Computed values

Q: What does DFT (r2SCAN) give for a neutral O vacancy in Zr3SiO8 [I-42m] (site 8i at 0.2 0.2 0.42, O-rich)?
A: The defect formation energy is 6.26 eV.

Task: estimate the DFT (r2SCAN) result for the (210) facet of cubic Ge13 Ru4 Y3 [Pm-3n] (terminated by 2 Ge (out of 3 Ge), with Ge beneath).
Answer: workfunction 4.22 eV

Q: What does DFT (r2SCAN) give for the (100) facet of merwinite (Ca3MgSi2O8) (terminated by O (out of CaO2), with CaO (out of CaO2) and Si beneath, from the bulk band edges)?
A: The E_vac − E_CBM is 1.77 eV.

Q: What does r²SCAN+rVV10 with HSE06 band edges give for H at an interstitial site in trigonal ordered ZnTe0.5Se0.5 [P3m1] (growth conditions giving the lowest defect formation energy)?
A: The energy of defect formation with the Fermi level at the gap centre is 2.19 eV.

Task: estimate the hybrid DFT (HSE06) result for W on Hf's site next to a vacancy of Hf in HfZrO4 [Pc] (an ordered alloy) (remark: some electrons of W_Hf–v_Hf(-7) may be the host's own; W_Hf–v_Hf(-7) may not be converged; W_Hf–v_Hf can rearrange into a lower defect; some electrons of W_Hf(-3) may be the host's own; v_Hf can rearrange into a lower defect; a level of W_Hf–v_Hf may be missing).
Answer: complex binding energy (positive means attraction) for W_Hf^{-3} + V_Hf^{-4} -> (W_Hf–V_Hf)^{-7} -1.04 eV

Task: estimate the DD-RSH-CAM result for In on the Sn site in tetragonal As22 Ba13 Si6 Sn8 [I-42m].
Answer: (+1/0) charge transition level above the VBM 0.23 eV, (+1/0) charge transition level below the CBM 0.94 eV, (0/-1) charge transition level above the VBM 0.47 eV and (0/-1) charge transition level below the CBM 0.70 eV

Task: estimate the hybrid DFT (HSE06) result for the (110) facet of monoclinic Ni1 O6 P2 [C2/c] (Ni-terminated, with a half layer of Ni and O beneath, from the bulk band edges).
Answer: E_vac − E_VBM 8.24 eV

Task: estimate the r²SCAN with HSE06 band edges result for Er on Cd's site in chalcopyrite CdGeP2 [I-42d] (in the growth that favours it most).
Answer: formation energy at the VBM for charge state +1 0.86 eV, formation energy at the VBM for charge state 0 2.48 eV, formation energy at the VBM for charge state -1 4.19 eV, formation energy at the VBM for charge state -2 6.39 eV and formation energy at the VBM for charge state -3 8.35 eV

Q: What does r²SCAN with HSE06 band edges give for Al on the Zr site in burpalite (Na2CaZrSi2O7F2) (remark: further charges may be stable)?
A: The (0/-1) charge transition level above the VBM is 1.93 eV and the (0/-1) charge transition level below the CBM is 4.81 eV.

Task: estimate the r²SCAN with HSE06 band edges result for N on the Te site in monoclinic Al1 Cu1 S1 Te1 [Cc].
Answer: (0/-1) charge transition level above the VBM 0.07 eV and (0/-1) charge transition level below the CBM 2.41 eV

Q: What does DFT (r2SCAN) give for the (100) facet of orthorhombic Au4 Ba3 Ga4 [Immm] (Au4 Ba3 Ga4-terminated, with Au4 Ba3 Ga4 beneath)?
A: The E_surf is 0.73 J/m2.

Q: What does DFT (r2SCAN) give for the (211) facet of tetragonal Au1 Th2 [I4/mcm] (Au-terminated, with Th beneath)?
A: The outward displacement of the outermost Au atoms relative to the slab centre is -0.15 Å.

Task: estimate the DFT (r2SCAN) result for an excess electron self-trapped as a small polaron in hexagonal N2 W1 Zn1 [P63/mmc] (remark: no self-trapped carrier was found).
Answer: polaron self-trapping energy 0.00 eV

Q: What does DFT (r2SCAN) give for the (001) surface of CuAsSe [Pbcn] (ending in Cu over AsSe and Se)?
A: The outward displacement of the outermost Cu atoms relative to the slab centre is -0.63 Å.

Task: estimate the r²SCAN+rVV10 with HSE06 band edges result for Ti on V's site in V2O3(SeO3)2 [P21/c] (site 4e at 0.39 0.13 0.63).
Answer: 0–0 transition energy for electron capture starting from charge state 0 2.31 eV, reorganization energy for electron capture by the q = 0 defect 0.79 eV, mean energy of the phonons coupled to electron capture by a center of charge 0 84 meV, lower-bound Huang-Rhys factor for capture of an electron by the defect with charge 0 9.4, classical barrier for nonradiative electron capture in the 0 charge state 0.73 eV and PL peak position for radiative electron capture by the 0 charge state 1.52 eV

Task: estimate the DFT (r2SCAN) result for the (110) facet of cubic Pd2 Sn1 Y1 [Fm-3m] (Pd2 Sn1 Y1-terminated, with Pd2 Sn1 Y1 beneath).
Answer: mean of the two principal surface stresses (tension positive) 2.8 N/m